r2SCAN+rVV10 run on SiTeS (P21/c, #14) finished: shear modulus μ = 11 GPa, modulus of elasticity = 28 GPa
DFT-r2SCAN run on FeCa2N2 (C2/m, #12), (20-1) slab finished: surface energy σ = 0.83 J/m^2
DFT-r2SCAN run on Al2Ga2Co3 (R-3m, #166), (0001) slab finished: ΔE_F* (r2SCAN) = -0.943 eV
DFT-HSE06 run on Zn2AgBO4 (I-42m, #121) finished: lowest E_f (antisite pair) = 1.05 eV
DFT (LDA) run on ZrLi2N2 (P-3m1, #164), (0001) slab finished: ionization potential = 2.64 eV
DFT-r2SCAN run on Ga2Mg2Se3S2 (P-3m1, #164) finished: electronic contribution to the dielectric constant from r2SCAN = 5.84
r2SCAN+rVV10 run on Hg8MoAs7P8 (P1, #1) finished: V/N = 24.1 Å³ per atom
DFT-PBEsol run on Sn2Al6Co (P-62m, #189) finished: theoretical density = 4.69 g/cm³, ΔE vs. competing phases = 94 meV atom⁻¹, N(EF) = 0.30 per eV per atom
DFT-r2SCAN run on La4Sn2O (I4/mmm) finished: theoretical density = 6.39 g/cm³, ΔE vs. competing phases = 34 meV atom⁻¹, cohesive energy per atom = 5.06 eV per atom, N(EF) = 0.47 per eV per atom
DFT-r2SCAN run on YAgSn (P-62m), (30-31) surface finished: surface energy σ = 1.17 J/m^2
r2SCAN+rVV10 run on InCu2Te3 (Cc, #9), (101) slab finished: surface energy σ = 0.53 J/m^2
DFT-r2SCAN run on MnFe14Si (Pm-3m) finished: theoretical density = 7.57 g/cm³, ΔE vs. competing phases = 29 meV atom⁻¹, cohesive energy per atom = 4.62 eV per atom, N(EF) = 0.47 per eV per atom
DFT (LDA) run on tsumoite (BiTe), (0001) slab finished: surface energy σ = 0.16 J/m^2
DFT-r2SCAN run on SnHf2Sc (Cmcm, #63), (010) slab finished: electron work function = 3.42 eV
RPBE run on Zr4SiC2 (P63/mmc, #194), (0001) slab finished: N adsorption energy (RPBE) = -2.55 eV
r2SCAN+rVV10 run on In31CuTe16S32 (Cm, #8) finished: E_f = -0.59 eV per atom